DFT results

monoclinic (P21/c) ZrO₂ with Ce on 6.25% of cation sites, the dopants filling adjacent cation planes in turn, normal to the polar phase's b axis (σ = 0, Zr₃₀Ce₂O₆₄ supercell) was studied in r²SCAN (remark: not checked against measurements), where its energy relative to the polar orthorhombic Pca2_1 phase equals -37.3 meV per formula unit.
Within r²SCAN, vacancy-compensated Be-doped ZrO₂ in the antipolar Pbca structure, 6.25% Be on cation sites, 3.12% V_O on O sites (fully relaxed Zr₃₀Be₂O₆₂ supercell, one special quasi-random structure) (remark: not checked against measurements) is found to have an energy relative to the polar orthorhombic Pca2_1 phase of 1.6 meV per formula unit.
Within r²SCAN, monoclinic (P21/c) HfO2 with Ca on 3.12% of the cation sites, compensating vacancies on 1.56% of the O sites and uncompensated vacancies on 1.56% of the O sites (stress-free, one quasi-random Hf31CaO62 cell) (remark: not checked against measurements) is found to have an energy relative to the polar orthorhombic Pca2_1 phase of -49.0 meV per formula unit.
oxygen-deficient antipolar Pbca Hf₀.₅Zr₀.₅O₂ with cation fractions of 6.25% Al and 6.25% Sc compensated by vacancies at 3.12% of the oxygen positions (fully relaxed Hf₁₄Zr₁₄Al₂Sc₂O₆₂ supercell, one special quasi-random structure) was studied in GGA-PBEsol (remark: not checked against measurements; a more distorted form of the stress-free polar phase is lower), where its energy relative to the polar orthorhombic Pca2_1 phase equals -11.5 meV per formula unit.
Within r²SCAN, Al-doped tetragonal (P42/nmc) HfO₂ with Al on 12.5% of cation sites and compensating vacancies on 3.12% of O sites (fully relaxed Hf₂₈Al₄O₆₂ supercell, one special quasi-random structure) (remark: the same calculation in r2SCAN+rVV10 missed its lab check; a more distorted form of the stress-free polar phase is lower; the tetragonal cell is distorted, and is tetragonal only on average) is found to have an energy relative to the polar orthorhombic Pca2_1 phase of -47.7 meV per formula unit.
Within r²SCAN, Hf₀.₅Zr₀.₅O₂ + 6.25 at.% In + 6.25 at.% Ta (cation basis), orthorhombic Pbca, antipolar (fully relaxed Hf₁₄Zr₁₄In₂Ta₂O₆₄ supercell, one special quasi-random structure) (remark: not checked against measurements) is found to have an energy relative to the polar orthorhombic Pca2_1 phase of -10.8 meV per formula unit.
Within HSE06 on r2SCAN+rVV10 geometries, m-phase HfO₂ (P21/c) containing gadolinium at 6.25% and tantalum at 6.25% of all cations (fully relaxed Hf₂₈Gd₂Ta₂O₆₄ supercell, one special quasi-random structure) (remark: not checked against measurements) is found to have an energy relative to the polar orthorhombic Pca2_1 phase of -58.7 meV per formula unit.
Within r²SCAN, ZrO₂ in the monoclinic P21/c phase with cation-site fractions of 6.25% La and 3.12% Ti and a compensating O-site vacancy fraction of 1.56% (fully relaxed Zr₂₉La₂TiO₆₃ supercell, one special quasi-random structure) (remark: not checked against measurements) is found to have an energy relative to the polar orthorhombic Pca2_1 phase of -30.0 meV per formula unit.
Within GGA-PBEsol, t-phase (P42/nmc) Hf₀.₅Zr₀.₅O₂ with La and Ge dopants on 6.25% and 3.12% of the cation sites and compensating vacancies on 1.56% of the O sublattice (fully relaxed Zr₁₅Hf₁₄La₂GeO₆₃ supercell, one special quasi-random structure) (remark: the same calculation in r2SCAN+rVV10 missed its lab check) is found to have an energy relative to the polar orthorhombic Pca2_1 phase of -15.5 meV per formula unit.
monoclinic (P21/c) ZrO2 with Sc on 6.25% of the cation sites and Nb on 6.25% of the cation sites (stress-free, one quasi-random Zr28Sc2Nb2O64 cell) was studied in r²SCAN (remark: not checked against measurements), where its energy relative to the polar orthorhombic Pca2_1 phase equals -50.1 meV per formula unit.
m-phase HfO₂ (P21/c) containing lanthanum at 6.25% and niobium at 6.25% of all cations (fully relaxed Hf₂₈La₂Nb₂O₆₄ supercell, one special quasi-random structure) was studied in LDA (remark: not checked against measurements), where its energy relative to the polar orthorhombic Pca2_1 phase equals -27.3 meV per formula unit.
Within r2SCAN+rVV10, antipolar orthorhombic (Pbca) ZrO2 with Mn on 6.25% of the cation sites and compensating vacancies on 3.12% of the O sites (stress-free, one quasi-random Zr30Mn2O62 cell) (remark: not checked against measurements) is found to have an energy relative to the polar orthorhombic Pca2_1 phase of -11.5 meV per formula unit.
Fe-doped monoclinic ZrO₂ (P21/c) with Fe on 18.8% of cation sites and charge-compensating vacancies on 4.69% of O sites (fully relaxed Zr₂₆Fe₆O₆₁ supercell, one special quasi-random structure) was studied in r²SCAN (remark: not checked against measurements; an electronic state is unsure), where its energy relative to the polar orthorhombic Pca2_1 phase equals -66.9 meV per formula unit.
La-doped monoclinic Hf₀.₅Zr₀.₅O₂ (P21/c) with La on 18.8% of cation sites and charge-compensating vacancies on 4.69% of O sites (fully relaxed Hf₁₃Zr₁₃La₆O₆₁ supercell, one special quasi-random structure) was studied in r²SCAN (remark: not checked against measurements; the polar phase is strongly distorted), where its energy relative to the polar orthorhombic Pca2_1 phase equals 11.5 meV per formula unit.
Within r²SCAN, monoclinic (P21/c) HfO2 with N on 6.25% of the anion sites and compensating vacancies on 3.12% of the O sites (stress-free, Hf32O58N4 cell) (remark: not checked against measurements) is found to have an energy relative to the polar orthorhombic Pca2_1 phase of -71.4 meV per formula unit.
Si-doped t-Hf₀.₅Zr₀.₅O₂ (P42/nmc) with 3.12% cation substitution and 1.56% of O sites vacant, the vacancies left uncompensated (fully relaxed Zr₁₆Hf₁₅SiO₆₃ supercell, one special quasi-random structure) was studied in r2SCAN+rVV10 (remark: this method missed its lab check), where its energy relative to the polar orthorhombic Pca2_1 phase equals 9.1 meV per formula unit.
Within LDA, Si-doped t-ZrO₂ (P42/nmc) with 3.12% cation substitution and 1.56% of O sites vacant, the vacancies left uncompensated (fully relaxed Zr₃₁SiO₆₃ supercell, one special quasi-random structure) (remark: the same calculation in r2SCAN+rVV10 missed its lab check) is found to have an energy relative to the polar orthorhombic Pca2_1 phase of -18.6 meV per formula unit.
vacancy-compensated La-doped HfO₂ in the antipolar Pbca structure, 6.25% La on cation sites, 1.56% V_O on O sites (fully relaxed Hf₃₀La₂O₆₃ supercell, one special quasi-random structure) was studied in r²SCAN (remark: not checked against measurements), where its energy relative to the polar orthorhombic Pca2_1 phase equals -7.4 meV per formula unit.
tetragonal (P42/nmc) ZrO2 with Si on 6.25% of the cation sites, with the dopants filling adjacent cation planes in turn, normal to the polar phase's c axis (stress-free, Zr30Si2O64 cell) was studied in GGA-PBEsol (remark: the same calculation in r2SCAN+rVV10 missed its lab check), where its energy relative to the polar orthorhombic Pca2_1 phase equals -56.0 meV per formula unit.
Within GGA-PBEsol, carbon-doped Hf₀.₅Zr₀.₅O₂, antipolar orthorhombic phase (Pbca), dopant concentration 3.12% of cation sites (fully relaxed Zr₁₆Hf₁₅CO₆₄ supercell, one special quasi-random structure) (remark: not checked against measurements) is found to have an energy relative to the polar orthorhombic Pca2_1 phase of -10.7 meV per formula unit.
Within HSE06 on r2SCAN+rVV10 geometries, m-phase HfO₂ (P21/c) containing gadolinium at 12.5% and niobium at 12.5% of all cations (fully relaxed Hf₂₄Gd₄Nb₄O₆₄ supercell, one special quasi-random structure) (remark: not checked against measurements) is found to have an energy relative to the polar orthorhombic Pca2_1 phase of -39.4 meV per formula unit.
tetragonal (P42/nmc) Hf0.5Zr0.5O2 with Cd on 6.25% of the cation sites and compensating vacancies on 3.12% of the O sites (stress-free, one quasi-random Hf15Zr15Cd2O62 cell) was studied in r2SCAN+rVV10 (remark: this method missed its lab check; the tetragonal cell is distorted, and is tetragonal only on average), where its energy relative to the polar orthorhombic Pca2_1 phase equals -6.6 meV per formula unit.
the monoclinic P21/c phase of ZrO₂ with 6.25% of its cations replaced by Y, one adjacent cation plane after another along the c axis of the polar phase, and 1.56% of its O atoms removed for charge neutrality (σ = 0, Zr₃₀Y₂O₆₃ supercell) was studied in HSE06 on r2SCAN+rVV10 geometries (remark: not checked against measurements), where its energy relative to the polar orthorhombic Pca2_1 phase equals -54.9 meV per formula unit.
Ga-doped tetragonal (P42/nmc) HfO₂ with Ga on 18.8% of cation sites and compensating vacancies on 4.69% of O sites (fully relaxed Hf₂₆Ga₆O₆₁ supercell, one special quasi-random structure) was studied in GGA-PBEsol (remark: the same calculation in r2SCAN+rVV10 missed its lab check; the tetragonal cell is distorted, and is tetragonal only on average), where its energy relative to the polar orthorhombic Pca2_1 phase equals -45.6 meV per formula unit.
Sb-doped monoclinic ZrO₂ (P21/c) with Sb on 18.8% of cation sites and charge-compensating vacancies on 4.69% of O sites (fully relaxed Zr₂₆Sb₆O₆₁ supercell, one special quasi-random structure) was studied in HSE06 on r2SCAN+rVV10 geometries (remark: not checked against measurements), where its energy relative to the polar orthorhombic Pca2_1 phase equals -21.5 meV per formula unit.
Within GGA-PBEsol, Hf₀.₅Zr₀.₅O₂ in the monoclinic P21/c phase with cation-site fractions of 12.5% La and 6.25% Ti and a compensating O-site vacancy fraction of 3.12% (fully relaxed Hf₁₃Zr₁₃La₄Ti₂O₆₂ supercell, one special quasi-random structure) (remark: not checked against measurements) is found to have an energy relative to the polar orthorhombic Pca2_1 phase of -12.3 meV per formula unit.
vacancy-compensated Cd-doped HfO₂ in the antipolar Pbca structure, 3.12% Cd on cation sites, 1.56% V_O on O sites (fully relaxed Hf₃₁CdO₆₃ supercell, one special quasi-random structure) was studied in HSE06 on r2SCAN+rVV10 geometries (remark: not checked against measurements), where its energy relative to the polar orthorhombic Pca2_1 phase equals -12.2 meV per formula unit.
Within GGA-PBEsol, O-deficient Al-doped monoclinic HfO₂ (P21/c), 6.25% of cations replaced by Al, 1.56% of O sites vacant to balance the dopant and 1.56% more vacant and uncompensated (fully relaxed Hf₃₀Al₂O₆₂ supercell, one special quasi-random structure) (remark: not checked against measurements) is found to have an energy relative to the polar orthorhombic Pca2_1 phase of -39.1 meV per formula unit.
the nonpolar orthorhombic Pbcn polymorph of HfO₂ in which Gd occupies 3.12% and Sc occupies 3.12% of the metal sites while vacancies on 1.56% of the O sites maintain electroneutrality (fully relaxed Hf₃₀GdScO₆₃ supercell, one special quasi-random structure) was studied in HSE06 on r2SCAN+rVV10 geometries (remark: not checked against measurements), where its energy relative to the polar orthorhombic Pca2_1 phase equals 23.8 meV per formula unit.
tetragonal (P42/nmc) HfO2 with Nd on 18.8% of the cation sites and compensating vacancies on 4.69% of the O sites (stress-free, one quasi-random Hf26Nd6O61 cell) was studied in GGA-PBEsol (remark: the same calculation in r2SCAN+rVV10 missed its lab check; the polar phase is strongly distorted; the tetragonal cell is distorted, and is tetragonal only on average; nearer to cubic than to tetragonal), where its energy relative to the polar orthorhombic Pca2_1 phase equals -72.0 meV per formula unit.
Within HSE06 on r2SCAN+rVV10 geometries, Zr:HfO₂ in the monoclinic P21/c structure at 75% cation substitution, the dopants filling consecutive adjacent cation planes normal to the polar phase's c axis (σ = 0, Zr₂₄Hf₈O₆₄ supercell) (remark: not checked against measurements) is found to have an energy relative to the polar orthorhombic Pca2_1 phase of -63.7 meV per formula unit.
vacancy-compensated Al-doped Hf₀.₅Zr₀.₅O₂ in the antipolar Pbca structure, 18.8% Al on cation sites, 4.69% V_O on O sites (fully relaxed Hf₁₃Zr₁₃Al₆O₆₁ supercell, one special quasi-random structure) was studied in r2SCAN+rVV10 (remark: not checked against measurements), where its energy relative to the polar orthorhombic Pca2_1 phase equals -1.6 meV per formula unit.